Formula & Space group & Method & Result \\
\hline
monoclinic KNiFe(PO$_4$)$_2$ & P2$_1$/c & r²SCAN+U & average volume of potassium atoms by Bader partitioning 20.2 Å^3; average volume of nickel atoms by Bader partitioning 8.9 Å^3; average volume of iron atoms by Bader partitioning 8.6 Å^3; average volume of phosphorus atoms by Bader partitioning 2.8 Å^3; average volume of oxygen atoms by Bader partitioning 15.2 Å^3 \\
hexagonal Mo$_4$GaSnC$_2$ & P$\bar{6}$m2 & r2SCAN meta-GGA & average volume of molybdenum atoms by Bader partitioning 13.9 Å^3; average volume of gallium atoms by Bader partitioning 16.6 Å^3; average volume of tin atoms by Bader partitioning 20.8 Å^3; average volume of carbon atoms by Bader partitioning 9.4 Å^3 \\
Y3Pt2Zn & P4/mmm & r2SCAN meta-GGA & average volume of yttrium atoms by Bader partitioning 15.3 Å^3; average volume of platinum atoms by Bader partitioning 28.9 Å^3; average volume of zinc atoms by Bader partitioning 25.5 Å^3 \\
Na3Ce3PaS8 & R-3m & r²SCAN+rVV10 & average volume of sodium atoms by Bader partitioning 9.5 Å^3; average volume of cerium atoms by Bader partitioning 20.6 Å^3; average volume of protactinium atoms by Bader partitioning 19.9 Å^3; average volume of sulfur atoms by Bader partitioning 34.5 Å^3 \\
monoclinic C$_6$H$_8$CoO$_4$ & P2/c & r²SCAN+rVV10 & average volume of cobalt atoms by Bader partitioning 11.2 Å^3; average volume of hydrogen atoms by Bader partitioning 6.6 Å^3; average volume of carbon atoms by Bader partitioning 7.3 Å^3; average volume of oxygen atoms by Bader partitioning 15.9 Å^3 \\
monoclinic Hg$_2$ZnSe$_3$ & Cc & r²SCAN+rVV10 & average volume of mercury atoms by Bader partitioning 26.6 Å^3; average volume of zinc atoms by Bader partitioning 14.9 Å^3; average volume of selenium atoms by Bader partitioning 30.4 Å^3 \\
orthorhombic Mg$_{14}$HfAl & Amm2 & r2SCAN meta-GGA & average volume of magnesium atoms by Bader partitioning 16.6 Å^3; average volume of hafnium atoms by Bader partitioning 65.7 Å^3; average volume of aluminum atoms by Bader partitioning 42.7 Å^3 \\
tetragonal Na$_3$ZnH$_5$ & I4/mcm & r2SCAN meta-GGA & average volume of sodium atoms by Bader partitioning 9.6 Å^3; average volume of zinc atoms by Bader partitioning 16.7 Å^3; average volume of hydrogen atoms by Bader partitioning 12.9 Å^3 \\
tetragonal V$_3$Cr$_2$Fe & P4/mmm & r2SCAN meta-GGA & average volume of vanadium atoms by Bader partitioning 11.2 Å^3; average volume of chromium atoms by Bader partitioning 13.8 Å^3; average volume of iron atoms by Bader partitioning 14.8 Å^3 \\
cubic PdBiSb & F$\bar{4}$3m & r²SCAN+rVV10 & average volume of palladium atoms by Bader partitioning 20.1 Å^3; average volume of bismuth atoms by Bader partitioning 26.2 Å^3; average volume of antimony atoms by Bader partitioning 27.8 Å^3 \\
tetragonal ZrFeIn$_5$ & P4/mmm & r2SCAN meta-GGA & average volume of zirconium atoms by Bader partitioning 17.6 Å^3; average volume of iron atoms by Bader partitioning 14.8 Å^3; average volume of indium atoms by Bader partitioning 23.6 Å^3 \\
monoclinic Eu$_2$Ge$_2$Se$_5$ & P2$_1$/c & r²SCAN+rVV10 & average volume of europium atoms by Bader partitioning 21.1 Å^3; average volume of germanium atoms by Bader partitioning 16.1 Å^3; average volume of selenium atoms by Bader partitioning 31.1 Å^3 \\
K2LiPaTe4 & P2/m & r²SCAN+rVV10 & average volume of potassium atoms by Bader partitioning 22.4 Å^3; average volume of lithium atoms by Bader partitioning 4.4 Å^3; average volume of protactinium atoms by Bader partitioning 22.4 Å^3; average volume of tellurium atoms by Bader partitioning 50.6 Å^3 \\
tetragonal Y$_5$Cu$_2$In & I4/mcm & r2SCAN meta-GGA & average volume of yttrium atoms by Bader partitioning 20.1 Å^3; average volume of copper atoms by Bader partitioning 29.5 Å^3; average volume of indium atoms by Bader partitioning 44.7 Å^3 \\
beta-NiC$_2$O$_4$ & - & r²SCAN+U & average volume of nickel atoms by Bader partitioning 9.4 Å^3; average volume of carbon atoms by Bader partitioning 3.7 Å^3; average volume of oxygen atoms by Bader partitioning 13.0 Å^3 \\
Rb2Y2Te3Se & P3m1 & r²SCAN+rVV10 & average volume of rubidium atoms by Bader partitioning 29.2 Å^3; average volume of yttrium atoms by Bader partitioning 16.3 Å^3; average volume of tellurium atoms by Bader partitioning 48.7 Å^3; average volume of selenium atoms by Bader partitioning 41.4 Å^3 \\
orthorhombic AgScSe$_2$ & P2$_1$2$_1$2$_1$ & r2SCAN meta-GGA & average volume of silver atoms by Bader partitioning 20.6 Å^3; average volume of scandium atoms by Bader partitioning 10.9 Å^3; average volume of selenium atoms by Bader partitioning 28.9 Å^3 \\
C15 Laves phase BaPd2 & Fd-3m & r2SCAN meta-GGA & average volume of barium atoms by Bader partitioning 23.1 Å^3; average volume of palladium atoms by Bader partitioning 20.6 Å^3 \\
ScPtAl4 & Cmcm & r2SCAN meta-GGA & average volume of scandium atoms by Bader partitioning 12.4 Å^3; average volume of platinum atoms by Bader partitioning 35.6 Å^3; average volume of aluminum atoms by Bader partitioning 14.1 Å^3 \\
monoclinic Ca$_2$GaAl$_2$ & C2/m & r2SCAN meta-GGA & average volume of calcium atoms by Bader partitioning 15.6 Å^3; average volume of gallium atoms by Bader partitioning 32.6 Å^3; average volume of aluminum atoms by Bader partitioning 28.4 Å^3 \\
monoclinic Zr$_2$Mo$_3$Ge$_4$ & P2$_1$/c & r2SCAN meta-GGA & average volume of zirconium atoms by Bader partitioning 14.6 Å^3; average volume of molybdenum atoms by Bader partitioning 16.2 Å^3; average volume of germanium atoms by Bader partitioning 17.9 Å^3 \\
Y6SnSe4 & Cmcm & r²SCAN+rVV10 & average volume of yttrium atoms by Bader partitioning 18.4 Å^3; average volume of tin atoms by Bader partitioning 44.5 Å^3; average volume of selenium atoms by Bader partitioning 31.2 Å^3 \\
hexagonal TiV$_2$ & P6$_3$/mmc & r2SCAN meta-GGA & average volume of titanium atoms by Bader partitioning 12.0 Å^3; average volume of vanadium atoms by Bader partitioning 16.3 Å^3 \\
orthorhombic SrIrPdAl$_5$ & Imm2 & r2SCAN meta-GGA & average volume of strontium atoms by Bader partitioning 19.1 Å^3; average volume of iridium atoms by Bader partitioning 40.4 Å^3; average volume of palladium atoms by Bader partitioning 34.6 Å^3; average volume of aluminum atoms by Bader partitioning 11.5 Å^3 \\